Simulation summary

Compound	Symmetry	Case	Method	Remark	Maximum zone-center phonon frequency (no LO-TO splitting) [cm⁻¹]
lead lanthanum zirconium oxide (PbLa2ZrO6)	I-42m	-	SevenNet-l3i5 (machine-learned potential)	without LO-TO splitting	637
indium gallium arsenide (InGa2As3)	Imm2	+4.5% [001] uniaxial strain, lateral dimensions fixed	GGA-PBE	without LO-TO splitting	230